DFT results

When the reaction O-Si(OEt)3* + H2O → O-Si(OH)(OEt)2* + EtOH (co-reactant's ligand exchange; following O-H* + Si(OEt)4 → O-Si(OEt)3* + EtOH; the grafted Si is bonded to one O of the surface) on hydroxylated α-cristobalite SiO2(101) with 4.9 single silanols per nm² (1.63 nm² slab cell) is calculated with r2SCAN+rVV10 (remark: the saddle covers only part of the step), the Bader atomic charge Q(Si) of the reacting atom in the transition-state structure is 3.34 e.